## gaseous NbCl4(NEtMe), name: tetrachloro(ethylmethylamido)niobium
ωB97X-D3(BJ) results
widest angle at niobium between Nb–Cl and Nb–N bonds: 113 deg

## gaseous NbCl5(NCMe), name: (acetonitrile)pentachloroniobium
ωB97X-D3(BJ) results
widest angle at niobium between Nb–Cl and Nb–N bonds: 180 deg